Simulation summary

La₂ScAlO₆ [C2/m, No. 12] by mBJ (remark: doubtful) -> effective mass of electrons 1.40 m0
CdSiP2 [I-42d], on the lattice of CdSiAs2 by GGA-PBE -> effective mass of electrons 0.08 m0
Ge₃Si₁₁ [Imm2, No. 44], at 3 GPa by GGA-PBEsol -> effective mass of electrons 0.28 m0
CaCdZn2O4 [Amm2], +3% biaxial strain in the (010) plane by vdW-DF-C09 -> effective mass of electrons 0.19 m0
ZrPCl [P4̄m2, No. 115], at 0.5 GPa by GGA-PBEsol -> effective mass of electrons 0.20 m0
SnSi5C6 [P3m1] by PBE+rVV10L -> effective mass of electrons 0.41 m0
ordered Ge₀.₅Si₂.₅N₄ [I4̄, No. 82], under biaxial strain of +0.8% in the (001) plane by GFN1-xTB (tight binding) -> effective mass of electrons 0.93 m0
YAlGa2N4 [I-4] by optB88-vdW -> effective mass of electrons 0.26 m0
MgS [F-43m] by DFT-LDA -> effective mass of electrons 0.25 m0
SrMgCl4 [Cmc21] by GGA-PBE -> effective mass of electrons 0.39 m0
wurtzite MgO, shear strain of +1.8% between the [11̄00] and [0001] directions by r2SCAN+D4 -> effective mass of electrons 0.37 m0
rock-salt SrTe [Fm-3m], +1.6% biaxial strain in the (001) plane by GGA-PBE (remark: doubtful) -> effective mass of electrons 0.33 m0
ordered Ba₀.₇₅Sr₀.₂₅MoO₄ [P1, No. 1] by GGA-PBEsol (remark: doubtful) -> effective mass of electrons 2.41 m0
wurtzite ZnSe, under biaxial strain of -1.5% in the (0001) plane by WC -> effective mass of electrons 0.09 m0 [measured: unstrained ZnSe (cubic, F-43m): electron mass 0.16 m_e]
RbMg2AsS [I-4m2] by GGA-PBE -> effective mass of electrons 0.16 m0
ordered In₀.₅Ga₀.₅S₀.₅Se₀.₅ [P3m1, No. 156] by PBE+D3(BJ) -> effective mass of electrons 0.12 m0
Al₅BN₆ [P3m1, No. 156], at 7.5 GPa by r²SCAN -> effective mass of electrons 0.38 m0
Sc2InGaO6 [R3] by r²SCAN -> effective mass of electrons 0.39 m0
Lu₂Ge₂O₅ [P3̄m1, No. 164], at 1.5 GPa by GGA-PBE -> effective mass of electrons 0.38 m0
Si₂CN₄ [Aea2, No. 41], under biaxial strain of -1% in the (001) plane by GFN1-xTB (tight binding) -> effective mass of electrons 1.71 m0
AlB₅N₃P₃ [Cm, No. 8], under biaxial strain of -1.6% in the (001) plane by PBE+D3(BJ) (remark: doubtful: the gap is so narrow that the bands may be inverted) -> effective mass of electrons 0.49 m0
ScYAl₂O₆ [P3̄m1, No. 164] by GGA-PBE -> effective mass of electrons 0.42 m0
ordered In₀.₁₂₅Ga₀.₈₇₅Se₀.₈₇₅S₀.₁₂₅ [P3m1, No. 156], uniaxial strain ε = +1% along [112̄0] by PBE+D3(BJ) -> effective mass of electrons 0.11 m0
GaCl₂ [Pnna, No. 52] by GGA-PBEsol -> effective mass of electrons 0.93 m0
LaCuS2 [P21/c], -2% uniaxial strain along [010] by GGA-PBEsol -> effective mass of electrons 0.48 m0
GeSc2Se2Te2 [I-4m2], -2.4% biaxial strain in the (001) plane by GGA-PBE (remark: doubtful: the gap is so narrow that the bands may be inverted) -> effective mass of electrons 0.44 m0
Ca₃NSb [Pm3̄m, No. 221], using the Ca₃NBi cell parameters by GGA-PBE -> effective mass of electrons 0.14 m0
TlAlH₄ [C2/c, No. 15] by WC -> effective mass of electrons 0.51 m0
ordered Ba₀.₅Sr₀.₅Hf₀.₅Ti₀.₅O₃ [Pmm2, No. 25] by TASK -> effective mass of electrons 0.78 m0
W4Se3Te5 [P3m1], +1.6% biaxial strain in the (0001) plane by rev-vdW-DF2 -> effective mass of electrons 0.52 m0
ordered GaSe₀.₇₅S₀.₂₅ [P3m1, No. 156], shear strain of +3.6% between the [112̄0] and [0001] directions by PBE+D3(BJ) -> effective mass of electrons 0.13 m0
ordered CdTe₀.₂₅S₀.₇₅ [P4̄3m, No. 215] by PBE+D3(BJ) -> effective mass of electrons 0.10 m0